r2SCAN run on Hf6RhSe2 (space group P-62m) finished: ρλ product along the least favorable axis = 72.5 ×10⁻¹⁶ Ω m²
r2SCAN run on V2WFe (space group Pmma) finished: ρλ product along the least favorable axis = 12.3 ×10⁻¹⁶ Ω m², current spin polarisation P = -31 %
r2SCAN run on V10Ge6N (space group P-31m) finished: ρλ product along the least favorable axis = 38.9 ×10⁻¹⁶ Ω m², current spin polarisation P = -7 %
r2SCAN run on Zr4Mo2In3C3 (space group C2/c) finished: ρλ product along the least favorable axis = 54.6 ×10⁻¹⁶ Ω m²
r2SCAN run on Mg2Au4Al3 (space group Cmce) finished: ρλ product along the least favorable axis = 18.3 ×10⁻¹⁶ Ω m²
r2SCAN run on VCoAl2 (space group P4/mmm) finished: ρλ product along the least favorable axis = 18.2 ×10⁻¹⁶ Ω m²
r2SCAN run on CaPdPtIn2 (space group P4/nmm) finished: ρλ product along the least favorable axis = 25.3 ×10⁻¹⁶ Ω m²
r2SCAN run on La6InBi (space group P4/mmm) finished: ρλ product along the least favorable axis = 18.0 ×10⁻¹⁶ Ω m², current spin polarisation P = 12 %